When FHfN (R-3m) is calculated with HSE06 hybrid DFT, the calculated band gap is 3.64 eV. When FeHfRh<sub>4</sub>Zn<sub>2</sub> (P4/mmm) is calculated with r2SCAN meta-GGA, the volume-normalised absorption cross-section of a small spherical particle in water over 400–700 nm is 11 μm²/μm³ and the volume-normalised absorption cross-section of a small spherical particle in water over 700–1350 nm is 4.0 μm²/μm³. We ran r2SCAN meta-GGA on La2NSe (R3m) and found that its ħω_p is 1.72 eV, its RMS Fermi velocity is 3.19 ×10⁵ m/s, its resistivity–mean free path product (ρλ) is 54.6 ×10⁻¹⁶ Ω m², its lowest Drude plasma frequency is 1.30 eV, its ħω_p (max) is 1.90 eV and its best-axis ρλ is 45.1 ×10⁻¹⁶ Ω m². We ran r2SCAN+rVV10 on Cs<sub>4</sub>O<sub>4</sub>Po (P-1) and found that its density-of-states mass of conduction electrons is 4.1 m_e, its N<sub>c</sub> at 300 K is 2.1e+20 cm⁻³, its energy offset of the second conduction band from the first is 0.23 eV, its hole effective mass is 20 m_e, its valence-band density-of-states effective mass is 14 m_e and its effective valence band density of states (300 K) is 1.3e+21 cm⁻³. We ran r2SCAN meta-GGA on AgF<sub>8</sub>Na<sub>2</sub>Pb (Cmmm) and found that its atomic volume is 14.9 Å^3/atom. We ran r2SCAN meta-GGA on Ba<sub>2</sub>O<sub>10</sub>TeV<sub>2</sub> (Pbca) and found that its hole effective mass along the a axis is 5.7 m_e, its m*<sub>h</sub>,∥c is 7.9 m_e and its hole mass along the b-axis is 24 m_e. We ran r2SCAN meta-GGA on Ce<sub>2</sub>CuMnS<sub>5</sub> (Cmc2<sub>1</sub>) and found that its abs(C<sub>Q</sub>) for Mn is 21.5 MHz and its highest nuclear quadrupole resonance frequency of manganese is 6.37 MHz. When C<sub>17</sub>H<sub>14</sub>O (P-1) is calculated with r2SCAN+rVV10 shifted to the HSE06 gap, the calculated absorption onset relative to the band gap is 0.02 eV, the direct optical absorption onset E<sub>onset</sub> at 10 μm⁻¹ is 3.79 eV, the direct contribution to the absorption coefficient at 589 nm is 0.00 per μm and the ideal solar cell efficiency η (thickness L = 0.5 μm, direct absorption) is 6.4 %. When HfPt<sub>2</sub>Zn (I4/mmm) is calculated with r2SCAN meta-GGA, the average Bader charge of Hf is 1.86 e, the average Bader charge of Pt is -1.09 e and the average Bader charge of Zn is 0.32 e. When La6Co3In (P21/m) is calculated with r2SCAN meta-GGA, the average Bader volume of La is 27.8 Å3, the average Bader volume of Co is 25.5 Å3 and the average Bader volume of In is 42.3 Å3. We ran r2SCAN+rVV10 shifted to the HSE06 gap on Cd<sub>2</sub>Rb<sub>2</sub>STe<sub>2</sub> (C2/m) and found that its refractive index at 589 nm at 4° to the c axis is 2.46, its 589 nm index of refraction with vibration direction approximately normal to (100) is 2.52 and its index of refraction along b at a wavelength of 589 nm is 2.64. When ordered Mg<sub>0.6</sub>Zn<sub>0.4</sub> (Immm) is calculated with r2SCAN meta-GGA, the ħω_p is 6.62 eV, the RMS Fermi velocity is 10.5 ×10⁵ m/s, the resistivity–mean free path product (ρλ) is 12.6 ×10⁻¹⁶ Ω m², the lowest Drude plasma frequency is 5.48 eV, the ħω_p (max) is 7.18 eV and the best-axis ρλ is 10.9 ×10⁻¹⁶ Ω m².